[GGA-PBEsol] NbTa2C3 (P-3m1), point defect N_C (next to 3 Nb and 3 Ta), sublattice concentration 1/12: substitution energy E_sub = -1.2 eV
[r2SCAN meta-GGA] zinc-blende CuCl, point defect Se_Cl, sublattice concentration 1/16: substitution energy E_sub = 0.7 eV
[GGA-PBEsol] cubic ZrP2O7 (Pa-3), point defect Cl_O (next to 2 P), sublattice concentration 1/28 (remark: doubtful: it includes the strain energy of another functional's geometry): substitution energy E_sub = 5.4 eV
[PBE+D3(BJ)] GeSi2N4 (Pm), point defect C_N (site 4 of 8), sublattice concentration 1/16 (remark: doubtful: it includes the strain energy of another functional's geometry): substitution energy E_sub = 3.6 eV